Calculated properties

| crystal | symmetry | system | measured | method | remark | result |
|---|---|---|---|---|---|---|
| matlockite-type BaFCl | P4/nmm | - | density = 4.51 g/cm³ (tetragonal, 291 K), a = 4.391 Å (PbFCl type) | PBEsol | - | theoretical density 4.663 g/cm^3; ⟨dNN⟩ 2.815 Å; cell parameter a 4.359 Å; length of lattice vector c 7.189 Å; mean distance d_avg of the 9 nearest atoms from the Cl site 3.285 Å |
| monoclinic Al₂Au₂GeO₆ | C2/m | - | - | HSE06 | - | calculated smallest direct gap 1.982 eV |
| Cr3C2 | Cmcm | - | Cr3C2 (Pnma): formation enthalpy = -85.4 kJ/mol (298 K) | optPBE-vdW | doubtful: it includes the strain energy of another functional's geometry | enthalpy of formation -0.1 eV atom⁻¹ |
| SrHfPb2O6 | F-43m | on the lattice of CaHfPb2O6 | - | PBEsol | - | calculated smallest direct gap 2.764 eV |
| monoclinic HgCu₂GeSe₃Te | Cm | - | - | BEEF-vdW | - | calculated band gap Eg 0.0 eV |
| orthorhombic RhHfP | Pnma | under biaxial strain of +3% in the (001) plane | - | r2SCAN | - | longest Rh–X distance (X = first-shell neighbor) 3.076 Å; out-of-plane strain normal to (001) -2.086 % |
| triclinic Zr₄N₄AtI₃ | P1̄ | - | - | r²SCAN+D3(BJ) | - | hole effective mass (harmonic mean over directions) 0.398 mₑ; relative energy vs. Fmm2 ordering 0.098 meV atom⁻¹ |
| orthorhombic MoV₂O₈ | Cmm2 | -1.5% [100] uniaxial strain | - | PBEsol | - | hole effective mass (harmonic mean over directions) 1.995 mₑ; energy difference ΔE with respect to the unstrained lattice 1.884 meV atom⁻¹; tension-positive uniaxial stress -3.042 GPa |
| O2ClF | Cc | - | - | DD-RSH-CAM | - | calculated smallest direct gap 9.488 eV |
| hexagonal Sc₃GeN₂ | P6₃/mmc | under 6 GPa | - | HSE06 | - | D(E) averaged from about 0.4 eV below to about 0.4 eV above EF 0.146 states/eV per atom |
| trigonal Sc₂YLa₃O₉ | P3m1 | - | - | r2SCAN | - | volume 14 Å³ per atom |
| tetragonal InNa₂BO₄ | I4̄ | - | - | SevenNet-l3i5 (machine-learned potential) | - | volume 12 Å³ per atom |
| trigonal Cu₂Co | P3̄m1 | under biaxial strain of -3% in the (0001) plane | - | mBEEF | - | D(E) averaged from about 0.2 eV below to about 0.2 eV above EF 0.490 states/eV per atom; Fermi velocity averaged over the Fermi surface 5.827 10⁵ m/s; spin polarization around the Fermi energy -44.33 %; largest single-site spin moment (m_max) 1.803 μB |
| orthorhombic ordered Si₀.₅Ge₀.₃₇₅Sn₀.₁₂₅ | Amm2 | under 1 GPa | - | r2SCAN | - | volume 22 Å³ per atom |
| rhombohedral Al₂InSc₄N₇ | R3̄m | - | - | MS-PBEl | - | hole effective mass (harmonic mean over directions) 0.630 mₑ |
| orthorhombic Be₂Mg₂CsAs₃ | Pmmm | - | - | r2SCAN | - | electron band mass 0.36 mₑ |
| tetragonal Np₂S₅ | P4₂/nmc | - | - | r2SCAN | doubtful: the k-mesh, or the interpolation on it, may be too coarse | largest single-site spin moment (m_max) 3.256 μB |
| orthorhombic C₄H₁₀N₂O₂ | Pnma | under biaxial strain of +1.6% in the (100) plane | - | r²SCAN+D3(BJ) | - | electron band mass 2.32 mₑ |
| Cu2SiSe3 | Cc | +4.5% biaxial strain in the (100) plane, other dimensions held | - | PBEsol | doubtful: the gap is so narrow that the bands may be crossed or inverted | calculated smallest direct gap 0.085 eV |
| orthorhombic Al₂In₃B₃P₈ | P222 | - | - | PET-OMAD-S+D3(BJ) (machine-learned potential) | - | volume 18 Å³ per atom |
| tetragonal Fe₅B₂Ga | I4/mcm | - | - | SevenNet-l3i5 (machine-learned potential) | - | min. optical phonon freq. at Γ (imag. as negative) 110.5 1/cm |
| hexagonal Mg₃S₂Se | P6₃mc | under 2 GPa | - | GW (G0W0 from r²SCAN) | - | strong optical absorption onset E_onset at 10 μm⁻¹ 6.263 eV; reflectance R at λ = 589 nm 10.83 %; refractive index at a wavelength of 589 nm 1.981; Im(ñ) at 589 nm 0.000; refractive index at a wavelength of 193 nm 2.951; Im(ñ) at 193 nm 0.249 |
| tetragonal ordered TiCoCuIn₀.₅Al₀.₅ | P4̄m2 | - | - | v2-sregTM | - | D(E) averaged from about 0.2 eV below to about 0.2 eV above EF 0.909 states/eV per atom |
| monoclinic Au₂Ag₄Pd₃Mn₂ | C2/m | ferromagnetic order | - | LDA | - | D(E) averaged from about 0.4 eV below to about 0.4 eV above EF 0.412 states/eV per atom; spin polarization around the Fermi energy -26.92 %; largest single-site spin moment (m_max) 3.903 μB |